First-principles data

Crystal  System  Functional  Remark  Work of cleaving inside the NiAl, leaving its interfacial layer attached [J/m²]
coincidence interface of NiAl(110) with N-terminated wurtzite AlN(000-1)  surface cell ratio 8:11, misorientation 12.4°, ε1 = 3.7% and ε2 = -2.7% in AlN  DFT (r2SCAN)  not checked against measurements; an idealized interface; the partner is strained, as a thick film wouldn't be; a lower structure may exist; its electronic or magnetic state is unsure  3.42
coincidence interface of NiAl(110) with Si-terminated 3C-SiC(111)  surface cell ratio 10:14, misorientation 10.9°, ε1 = 1.4% and ε2 = -0.6% in SiC  DFT-PBEsol  not checked against measurements; an idealized interface  3.55